Calculated properties

When Al_{Hf}-H_{i} in m-HfO2 (charge +1, spin 1/2, about C1 symmetry, nucleus: H with 1 O at 0.97 Å, part of the defect, 3.09 Å from the atom with the most spin) is calculated with DD-PBE0 on HSE06 geometries (remark: a lower, rearranged state exists), the ¹H Fermi contact coupling is -0.57 MHz, the ¹H dipolar hyperfine coupling T (A∥ = a_iso + 2T) is 2.09 MHz and the local spin population from Voronoi analysis is 0.000 electrons.
We ran r2SCAN on HSE06 geometries on Si_{Al}-H_{i} in corundum (Al2O3) (charge +1, spin 1/2, about C1 symmetry, nucleus: H with 2 Al at 1.91 to 1.96 Å and 6 O at 2.01 to 2.06 Å, part of the defect and with the most spin) (remark: this charge is never the stable one) and found that its ¹H Fermi contact coupling is 1441 MHz, its ¹H dipolar hyperfine coupling T (A∥ = a_iso + 2T) is 8.42 MHz and its local spin population from Voronoi analysis is 0.655 electrons.
When H_{i}-H_{i} in 4H-SiC (4H polytype, charge -1, spin 1/2, about C1 symmetry, nucleus: H with 3 Si at 1.90 to 1.97 Å and 3 C at 2.00 to 2.12 Å, part of the defect and with the most spin) is calculated with HSE06 (remark: this charge is never the stable one), the ¹H Fermi contact coupling is 1004 MHz, the ¹H dipolar hyperfine coupling T (A∥ = a_iso + 2T) is -0.76 MHz, the local spin population from Voronoi analysis is 0.462 electrons, the site-projected net spin of s character (PAW sphere) is 0.262 electrons and the p contribution to the site's PAW-sphere spin magnetisation is 0.002 electrons.